Computed values

According to LDA, indium aluminum selenide (InAlSe3) (R3m, No. 160) has a hole eff. mass (directional harmonic avg.) of 0.695 m_e, a shear modulus (VRH average) of 18.26 GPa, a Hill-averaged Young's modulus of 47.22 GPa, a C11 of 97.43 GPa and a C12 of 33.14 GPa.
According to GGA-PBEsol, CsICl6 (R-3m, No. 166) has a hole eff. mass (directional harmonic avg.) of 0.857 m_e and an optical transition energy (median) of 4.190 eV.
According to LDA, RbNa2AsCl6 (R-3, No. 148) (remark: doubtful) has a hole eff. mass (directional harmonic avg.) of 5.601 m_e.
According to r²SCAN, strontium lead zirconium fluoride (Sr2PbZr3F18) (Immm, No. 71) (remark: doubtful) has a hole eff. mass (directional harmonic avg.) of 1.633 m_e.
At the LDA level, WMoSe2Te2 (Cm, No. 8) shows a hole eff. mass (directional harmonic avg.) of 1.775 m_e.
According to r²SCAN, cesium silver rhodium fluoride (Cs2AgRhF6) (Fm-3m, No. 225) (remark: doubtful) has a hole eff. mass (directional harmonic avg.) of 6.966 m_e.
At the TASK level, cesium silver sulfide (CsAgS3) (C2/c, No. 15) (remark: doubtful) shows a hole eff. mass (directional harmonic avg.) of 3.594 m_e.
According to r²SCAN, Zn3HgSSeTe2 (Fmm2, No. 42) has a hole eff. mass (directional harmonic avg.) of 0.187 m_e and a mixing energy relative to Zn4SSeTe2 and Hg4SSeTe2 in the P-4m2 structure of 7.365 meV atom⁻¹.